Computed values

## sodium bismuth sulfide (NaBiS2) [R-3m]
PBE results
lattice constant a: 4.068 Å
lattice constant c: 20.44 Å
density: 5.035 g/cm³
mean distance to the nearest neighbour: 2.877 Å
shortest distance from Bi to another atom: 2.853 Å

## Mn2As [P4/nmm], +1.2% uniaxial strain along [110]
PBEsol results
lattice constant a: 3.566 Å
lattice constant c: 6.221 Å
density: 7.758 g/cm³
mean distance to the nearest neighbour: 2.406 Å
shortest distance from Mn to its first shell of neighbours: 2.400 Å
longest distance from Mn to its first shell of neighbours: 3.138 Å
measured: unstrained Mn2As (tetragonal, P4/nmm): a = 3.78 Å (powder, 298 K, x-ray diffraction)

## SnGeSb4Te8 [C2/m]
PBE results
lattice constant a: 26.51 Å
lattice constant b: 4.309 Å
lattice constant c: 7.663 Å
density: 6.481 g/cm³
mean distance to the nearest neighbour: 2.990 Å
β of the conventional cell: 95.84 °

## Hf4N7Ti3 [C2/m], -2% uniaxial strain along [010]
r2SCAN results
lattice constant a: 13.70 Å
lattice constant b: 3.054 Å
lattice constant c: 7.701 Å
density: 10.62 g/cm³
mean distance to the nearest neighbour: 2.162 Å
shortest distance from Ti to its first shell of neighbours: 2.147 Å

## YTaO4 [P-4m2], at 4.5 GPa
PBEsol results
lattice constant a: 3.535 Å
lattice constant c: 5.276 Å
density: 8.406 g/cm³
mean distance to the nearest neighbour: 2.095 Å
mean distance from the Y site to its 4 nearest neighbours: 2.167 Å
measured: YTaO4 (phase not stated) at ambient pressure: density = 7.5 g/cm³ (Nb-activated phosphor)

## MnS4Ta [P-6m2], at 0.5 GPa
rev-vdW-DF2 results
lattice constant a: 3.213 Å
lattice constant c: 11.74 Å
density: 5.762 g/cm³
mean distance to the nearest neighbour: 2.379 Å
mean distance from the Mn site to its 6 nearest neighbours: 2.306 Å

## cubic calcium titanate, at 2.5 GPa
PBEsol results
lattice constant a: 3.828 Å
density: 4.024 g/cm³
mean distance to the nearest neighbour: 2.073 Å
mean distance from the Ti site to its 6 nearest neighbours: 1.914 Å
measured: CaTiO3 (E2_1 (perovskite type), Pm-3m) at ambient pressure: a = 3.81 Å; CaTiO3 (perovskite, Pnma) at ambient pressure: density = 4.01 g/cm³ (from specific gravity)

## Hf3O8Sn [P-4m2], at 12 GPa
PBE results
lattice constant a: 3.538 Å
lattice constant c: 10.30 Å
density: 10.07 g/cm³
mean distance to the nearest neighbour: 2.045 Å
mean distance from the Sn site to its 4 nearest neighbours: 2.053 Å

## defect chalcopyrite HgGa2Se4 [I-4]
PBE results
lattice constant a: 5.873 Å
lattice constant c: 11.01 Å
density: 5.737 g/cm³
mean distance to the nearest neighbour: 2.492 Å
measured: a = 5.715, c = 10.78 Å (defect chalcopyrite, 298 K), density = 6.18 g/cm³ (defect chalcopyrite)

## Al2C3Zr5 [R-3m]
PBEsol results
lattice constant a: 3.301 Å
lattice constant c: 51.42 Å
density: 5.606 g/cm³
mean distance to the nearest neighbour: 2.424 Å
shortest distance from C to its first shell of neighbours: 2.239 Å
longest distance from C to its first shell of neighbours: 2.366 Å

## CoNi3Ge2Si2 [Pm], +1.5% uniaxial strain along [001]
r2SCAN results
lattice constant a: 5.288 Å
lattice constant b: 3.236 Å
lattice constant c: 5.849 Å
density: 7.242 g/cm³
mean distance to the nearest neighbour: 2.295 Å
shortest distance from Co to its first shell of neighbours: 2.242 Å

## wurtzite copper(I) iodide
PBE results
lattice constant a: 4.289 Å
lattice constant c: 7.060 Å
density: 5.623 g/cm³
mean distance to the nearest neighbour: 2.632 Å
measured: a = 4.31 Å (hP4); CuI (zincblende, F-43m): density = 5.686 g/cm³ (300 K, X-ray)

## H2LiMg [P4/mmm], at 10 GPa
r2SCAN results
lattice constant a: 3.562 Å
lattice constant c: 3.034 Å
density: 1.435 g/cm³
mean distance to the nearest neighbour: 1.921 Å
mean distance from the Mg site to its 4 nearest neighbours: 1.781 Å

## Ti3Ta5C4 [P3m1], -0.5% uniaxial strain along [0001]
PBEsol results
lattice constant a: 3.047 Å
lattice constant c: 19.50 Å
density: 11.61 g/cm³
mean distance to the nearest neighbour: 2.276 Å
shortest distance from Ta to its first shell of neighbours: 2.137 Å
longest distance from Ta to its first shell of neighbours: 3.047 Å

## TmSmFe4Co13 [R3m]
PBE results
lattice constant a: 8.328 Å
lattice constant c: 12.21 Å

## ordered Ga0.5Al0.5N [P3m1], at 5 GPa
PBEsol results
lattice constant a: 3.122 Å
lattice constant c: 10.10 Å
density: 4.860 g/cm³
mean distance to the nearest neighbour: 1.896 Å
shortest distance from Al to its first shell of neighbours: 1.883 Å
longest distance from Al to its first shell of neighbours: 1.893 Å

## cubic CsTlCl3 [Fm-3m], +1.5% uniaxial strain along [111]
LDA results
lattice constant a: 10.82 Å
density: 4.660 g/cm³
mean distance to the nearest neighbour: 2.845 Å
shortest distance from Cs to its first shell of neighbours: 3.790 Å
longest distance from Cs to its first shell of neighbours: 3.920 Å
mean transverse strain: -0.697 %

## AlBN2 [Pmmn]
rev-vdW-DF2 results
lattice constant a: 2.768 Å
lattice constant b: 5.425 Å
lattice constant c: 5.052 Å
density: 2.880 g/cm³
mean distance to the nearest neighbour: 1.556 Å
shortest distance from B to its first shell of neighbours: 1.456 Å

## ordered Si0.5Ge0.5O2 [I41md], +2% uniaxial strain along [001]
PBEsol results
lattice constant a: 6.059 Å
lattice constant c: 5.679 Å
density: 5.248 g/cm³
mean distance to the nearest neighbour: 1.802 Å
shortest distance from Ge to its first shell of neighbours: 1.868 Å
longest distance from Ge to its first shell of neighbours: 1.899 Å

## ordered Sc0.75Al0.25N [R-3m]
PBEsol results
lattice constant a: 3.100 Å
lattice constant c: 30.21 Å
density: 4.317 g/cm³
mean distance to the nearest neighbour: 2.176 Å
shortest distance from Sc to its first shell of neighbours: 2.213 Å
longest distance from Sc to its first shell of neighbours: 2.216 Å

## Al8LuRe4 [I4/mmm], at 4 GPa
PBEsol results
lattice constant a: 8.884 Å
lattice constant c: 5.124 Å
density: 9.326 g/cm³
mean distance to the nearest neighbour: 2.650 Å
mean distance from the Re site to its 10 nearest neighbours: 2.626 Å

## Ge2STe [Cm], -1.5% biaxial strain in the (100) plane
LDA results
lattice constant a: 7.148 Å
lattice constant b: 3.898 Å
lattice constant c: 6.657 Å
density: 5.768 g/cm³
mean distance to the nearest neighbour: 2.565 Å
shortest distance from Ge to its first shell of neighbours: 2.479 Å

## InCu7O4 [C2/m], +2.25% biaxial strain in the (001) plane
PBEsol results
lattice constant a: 6.424 Å
lattice constant b: 6.045 Å
lattice constant c: 8.782 Å
density: 6.176 g/cm³
mean distance to the nearest neighbour: 1.879 Å
shortest distance from Cu to its first shell of neighbours: 1.814 Å

## Cd2MgO4Sn [Amm2]
r²SCAN+D3(BJ) results
lattice constant a: 3.718 Å
lattice constant b: 6.892 Å
lattice constant c: 9.259 Å
density: 6.046 g/cm³
mean distance to the nearest neighbour: 2.047 Å
shortest distance from Mg to its first shell of neighbours: 1.944 Å

## ordered In0.75Al0.25P0.5As0.5 [Cm]
PBEsol results
lattice constant a: 13.74 Å
lattice constant b: 4.163 Å
lattice constant c: 7.197 Å
density: 4.775 g/cm³
mean distance to the nearest neighbour: 2.483 Å
β of the conventional cell: 99.93 °

## Co4CrFeGe2 [R-3m], -1% biaxial strain in the (0001) plane
PBEsol results
lattice constant a: 3.966 Å
lattice constant c: 19.72 Å
density: 9.066 g/cm³
mean distance to the nearest neighbour: 2.416 Å
shortest distance from Ge to its first shell of neighbours: 2.406 Å
longest distance from Ge to its first shell of neighbours: 2.844 Å

## HfTi3O8 [C2/m], -2% biaxial strain in the (100) plane
PBEsol results
lattice constant a: 9.505 Å
lattice constant b: 5.908 Å
lattice constant c: 4.560 Å
density: 5.837 g/cm³
mean distance to the nearest neighbour: 1.942 Å
shortest distance from Ti to its first shell of neighbours: 1.923 Å

## pseudocubic cadmium indium selenide
PBEsol results
lattice constant a: 5.782 Å
lattice constant c: 5.922 Å
density: 5.519 g/cm³
mean distance to the nearest neighbour: 2.613 Å
shortest distance from Cd to its first shell of neighbours: 2.640 Å
longest distance from Cd to its first shell of neighbours: 2.640 Å
measured: a = 5.81, c = 5.81 Å (α, 300 K), density = 5.54 g/cm³ (tetragonal pseudocubic)

## ordered W0.25Mo0.75N [P3m1], -0.8% biaxial strain in the (0001) plane
LDA results
lattice constant a: 2.796 Å
lattice constant c: 22.65 Å
density: 11.43 g/cm³
mean distance to the nearest neighbour: 2.128 Å
shortest distance from W to its first shell of neighbours: 2.103 Å
longest distance from W to its first shell of neighbours: 2.177 Å

## HgZnS2 [P3m1]
LDA results
lattice constant a: 3.906 Å
lattice constant c: 32.67 Å
density: 6.349 g/cm³
mean distance to the nearest neighbour: 2.370 Å
shortest distance from Zn to its first shell of neighbours: 2.283 Å
longest distance from Zn to its first shell of neighbours: 2.360 Å

## HfNbSe4, 2D form
PBEsol results
lattice constant a: 3.548 Å
lattice constant b: 6.174 Å
mean distance to the nearest neighbour: 2.608 Å
height between the outermost atoms: 3.268 Å
shortest distance from Nb to its first shell of neighbours: 2.601 Å
longest distance from Nb to its first shell of neighbours: 2.604 Å

## Gd2Pt6Al3 [R-3c]
PBE+U results
lattice constant a: 8.115 Å
lattice constant c: 21.36 Å